First-principles data

Task: estimate the LAK on r²SCAN geometries result for an O atom (bonded to 4 Zn; 2.61 Å from the defect) at interstitial H (charge -1; as H on metal; nearest metals Zn at 1.7 Å, Ga at 1.8 Å, Zn at 2.7 Å, Ga at 2.9 Å and Zn at 3.0 Å) in am-InGaZnO4 (remark: such values missed their lab check; a learned potential made the glass; usually not the lowest form at this charge).
Answer: ¹⁷O NMR quadrupolar coupling parameter C_Q 2.05 MHz